Calculated properties

We ran r²SCAN on one F atom captured by the Al monovacancy in Ti2AlC (P63/mmc) (remark: not checked against measurements) and found that its log₁₀ cv for 50% F trapping at 100 °C (cv in vacancies per host atom) is -24.5, its log₁₀ cv for 50% F trapping at 400 °C (cv in vacancies per host atom) is -13.8 and its log₁₀ cv for 50% F trapping at 800 °C (cv in vacancies per host atom) is -8.8.